Calculated properties

rhombohedral perovskite AlLaO3, complex formed by a N substitutional on O and a N substitutional on O (NO–NO), charge 0, atom: Al with 4 O at 1.81 to 1.97 Å and 2 N at 1.86 to 1.89 Å, 1.9 Å from the defect
functional: r²SCAN ΔSCF
remark: such values missed their lab check, which had only other elements
Al 2p core-electron binding energy shift (ΔCEBE) relative to the pristine lattice: -0.82 eV
Al 2p BE shift due to initial-state effects, relative to the perfect lattice: -0.66 eV
final-state term of the Al 2p CLS (referenced to the defect-free bulk): -0.16 eV

Al0.25Ga0.75N with SiO2 films on its polar faces, Al atom (bonded to 1 O at 1.80 Å and 3 N at 1.85 to 1.88 Å; bonded to the added O; 1.5 Å into the Al0.25Ga0.75N from the interface at the N face (000-1) of Al0.25Ga0.75N) at an N dangling bond (backed by two Ga and one Al) with O in place of the N (charge 0; 1.1 Å into the Al0.25Ga0.75N from the interface at the N face (000-1) of Al0.25Ga0.75N) in a stack
functional: PBEsol ΔSCF on HSE06 geometries
remark: atoms' shifts narrowly missed their lab check; one small model of the interface; the frozen core made Al's shifts 12% off in test molecules
Al 2p XPS chemical shift relative to the average binding energy inside defect-free Al0.25Ga0.75N: 0.14 eV
Al 2p core-level shift in the initial-state approximation, relative to the average for atoms inside the Al0.25Ga0.75N in the absence of the defect: -0.07 eV
contribution of final-state effects to the aluminum 2p XPS peak shift from the mean position inside the Al0.25Ga0.75N without the defect: 0.21 eV

Al2O3 on (0001) Al0.25Ga0.75N, Al atom (bonded to 5 O at 1.78 to 1.96 Å; bonded to the added O; 1.7 Å into the amorphous Al2O3 from the interface at the Ga face (0001) of Al0.25Ga0.75N) at a Ga dangling bond (backed by three N) with added OH (charge 0; 0.3 Å into the amorphous Al2O3 from the interface at the Ga face (0001) of Al0.25Ga0.75N) in a stack
functional: HSE06 ΔSCF
remark: atoms' shifts narrowly missed their lab check; one small model of the interface; the glass has partly ordered; the frozen core made Al's shifts 12% off in test molecules; includes this model's interface dipole
Al 2p XPS chemical shift relative to the average binding energy inside defect-free Al0.25Ga0.75N: 1.12 eV

bixbyite In2O3 (Ia-3), Al on In's site next to Zr on In's site, charge +1, on the In site with 6 O at 2.18 Å and the In site with 6 O at 2.13 to 2.23 Å, atom: Al with 6 O at 1.96 to 2.03 Å, part of the defect
functional: r²SCAN ΔSCF
remark: such values missed their lab check, which had only other elements
Al 2p binding energy minus that of aluminum substituting for indium in charge state 0: 0.34 eV
initial-state term of ΔE_B(Al 2p) (reference: Al on the In site, defect charge 0): 0.33 eV
core-hole screening contribution to the Al 2p binding-energy shift with respect to substitutional Al_In with charge 0: 0.01 eV

a-Al2O3-coated a-SiO2, Al atom (bonded to 3 O at 1.79 to 1.89 Å and 1 Al at 2.73 Å; 1.5 Å from the defect's centre; 2.1 Å into the amorphous Al2O3 from the interface) at an O vacancy (charge 0; 2.6 Å into the amorphous Al2O3 from the interface) in a stack
functional: r²SCAN ΔSCF on HSE06 geometries
remark: atoms' shifts narrowly missed their lab check; one small model of the interface; the frozen core made Al's shifts 12% off in test molecules
Al 2p core-level shift relative to the same atom in the defect-free structure: -1.02 eV

1L WSe2 covered by amorphous Al2O3, Al atom (bonded to 6 O at 1.81 to 2.08 Å; 2.0 Å from the defect's centre; 3.4 Å into the amorphous Al2O3 from the interface) at an O dangling bond (backed by one Al) (charge -1; 1.7 Å into the amorphous Al2O3 from the interface) in a stack
functional: PBEsol ΔSCF on HSE06+D3(BJ) geometries
remark: atoms' shifts narrowly missed their lab check; one small model of the interface; includes a wider rearrangement of the stack; a bond of the stack has broken; the defect has rebonded away from its first site; the frozen core made Al's shifts 12% off in test molecules
Al 2p core-level shift relative to the same atom in the defect-free structure: -0.23 eV
Al 2p core-level shift in the initial-state approximation, with respect to the same atom in the absence of the defect: -0.17 eV
final-state term of ΔE_B(Al 2p) relative to the same atom in the defect-free model: -0.06 eV